With ωB97M-V/SMD//B3LYP-D4 with 12 explicit outer waters, we obtain for the aqueous equilibrium [Pb(H2O)6]²⁺ + Cl⁻ ⇌ [PbCl(H2O)3]⁺ + 3 H2O (remark: this method missed its lab check; the method's mean absolute error on like measurements is 1.8 log units) a log10 K$_{assoc}$ at T = 25 °C of 2.3 and a Δ$_{r}$G° at 25 °C of -12.9 kJ/mol.
With ωB97M-V/SMD//B3LYP-D4 with 12 explicit outer waters, we obtain for the ligand substitution [Sc(HO$_{2}$)(H$_{2}$O)$_{5}$]²⁺ + HO$_{2}$⁻ ⇄ [Sc(HO$_{2}$)$_{2}$(H$_{2}$O)$_{4}$]⁺ + H$_{2}$O in aqueous medium (ligand, in any protonation state: peroxide) (remark: this method missed its lab check; the method's mean absolute error on like measurements is 1.8 log units) a log10 K$_{assoc}$ at T = 25 °C of 7.2 and a Δ$_{r}$G° at 25 °C of -41.1 kJ/mol.
With PBE0-D3(BJ)/SMD//B3LYP-D4 with no outer waters, we obtain for the aqueous equilibrium [In(H2O)6]³⁺ + C2H4N4 ⇌ [In(C2H4N4)(H2O)5]³⁺ + H2O (ligand, in any protonation state: 3-amino-1,2,4-triazole) (remark: the same calculation in ωB97M-V/SMD missed its lab check; the method's mean absolute error on like measurements is 8.8 log units) a log10 K$_{assoc}$ at T = 25 °C of 5.4.
Calculations on the ligand substitution [Ni(H$_{2}$O)$_{6}$]²⁺ + H$_{2}$PO$_{4}$⁻ ⇄ [Ni(H$_{2}$PO$_{4}$)(H$_{2}$O)$_{5}$]⁺ + H$_{2}$O in aqueous medium (ligand, in any protonation state: phosphate) with PBE0-D3(BJ)/SMD//B3LYP-D4 with 12 explicit outer waters (remark: the same calculation in ωB97M-V/SMD missed its lab check; the method's mean absolute error on like measurements is 2.2 log units) yield a log10 K$_{assoc}$ at T = 25 °C of 3.2.